Simulation summary

Sn2PbSi3C4Ge2 (P1, triclinic); PBEsol (remark: doubtful: the cell and its end members may not have kept one structure); mixing enthalpy with respect to Cm Sn3Si3C4Ge2 and Cm Pb3Si3C4Ge2: 33.85 meV per atom
ordered Sn0.5Si1.5GePbC2 (P1, triclinic); MS2 (remark: doubtful: it includes the strain energy of another functional's geometry); mixing enthalpy with respect to Cm Sn3Si3C4Ge2 and Cm Pb3Si3C4Ge2: -8.871 meV per atom